overlayer of C2H5 on Al-terminated Ni2Al3(10-11), in-plane cell area 1.21 nm² by rev-vdW-DF2 (remark: not checked against measurements) => E_form per adsorbate (mean, 6.6 nm⁻², reference states CH4(g), H2(g)) 0.91 eV, E_form per adsorbate (mean, 8.3 nm⁻², reference states CH4(g), H2(g)) 1.14 eV
overlayer of NH2 on Al-terminated NiAl(100), in-plane cell area 1.0 nm² by RPBE//rev-vdW-DF2 (remark: not checked against measurements; the surface itself rearranges; at best metastable in rev-vdW-DF2) => E_form per adsorbate (mean, 13.1 nm⁻², reference states NH3(g), H2(g)) -0.34 eV
an adlayer of atomic F on Al/Ru-terminated RuAl(110), 1.01 nm² cell by optB88-vdW//rev-vdW-DF2 (remark: not checked against measurements; at best metastable in rev-vdW-DF2) => adsorbate formation energy averaged over the layer, 11.8 nm⁻², with the chemical potential set by F2(g) -3.57 eV
an adlayer of hfac on Al/Cu-terminated η2-CuAl(001) (axes b < c < a), 1.48 nm² cell, hfac: hexafluoroacetylacetonate by r²SCAN+rVV10//rev-vdW-DF2 (remark: not checked against measurements; at best metastable in rev-vdW-DF2) => average formation energy per adsorbate at a coverage of 0.7 nm⁻², relative to gas-phase H2O, CH4, HF and H2 7.36 eV, average formation energy per adsorbate at a coverage of 2.0 nm⁻², relative to gas-phase H2O, CH4, HF and H2 7.65 eV
acetylacetonate adsorbates on rhodium (100), 1.16 nm² cell, acac: acetylacetonate by r²SCAN+rVV10//rev-vdW-DF2 (remark: not checked against measurements; a forced packing, past saturation) => adsorbate formation energy, averaged over all adsorbates at 5.2/nm², with respect to CH4(g), H2O(g) and H2(g) 5.69 eV
iridium (100) surface with adsorbed OH, in-plane cell area 1.19 nm² by RPBE//rev-vdW-DF2 (remark: lies above a mixture of thinner and denser layers in rev-vdW-DF2) => E_form per adsorbate (mean, 3.4 nm⁻², reference states H2O(g), H2(g)) 0.01 eV, E_form per adsorbate (mean, 8.4 nm⁻², reference states H2O(g), H2(g)) 0.13 eV, E_form per adsorbate (mean, 10.1 nm⁻², reference states H2O(g), H2(g)) 0.22 eV
adlayer of acac on Al/Cu-terminated θ-CuAl2(101), 1.88 nm² cell, acac: acetylacetonate by optB88-vdW//rev-vdW-DF2 (remark: not checked against measurements; at best metastable in rev-vdW-DF2; lies above a mixture of thinner and denser layers in rev-vdW-DF2) => adsorbate formation energy, averaged over all adsorbates at 2.7/nm², with respect to CH4(g), H2O(g) and H2(g) 3.29 eV
N/Ti5Si3(0001) adlayer system with atomic N on the mixed Si/Ti termination, in-plane cell area 1.44 nm² by optB88-vdW//rev-vdW-DF2 (remark: not checked against measurements; the surface itself rearranges; the program warned about an electronic state) => adsorbate formation energy averaged over the layer, 6.3 nm⁻², with the chemical potential set by N2(g) -2.49 eV, adsorbate formation energy averaged over the layer, 9.0 nm⁻², with the chemical potential set by N2(g) -2.09 eV, adsorbate formation energy averaged over the layer, 12.5 nm⁻², with the chemical potential set by N2(g) -1.87 eV